| Crystal | Space group | Theory | Compression modulus [GPa] |
|---|---|---|---|
| tetragonal Hf3NbRu2 | I-4m2, #119 | r²SCAN | 171 |
| orthorhombic FrCs3Cl4 | Cmmm, #65 | N12 | 12 |
| BaSrSe2O8 | P-3m1 | MACE-MPA-0 (machine-learned potential) | 49 |
| cubic WRu2Cu | Fm-3m, #225 | MACE-MPA-0 (machine-learned potential) | 311 |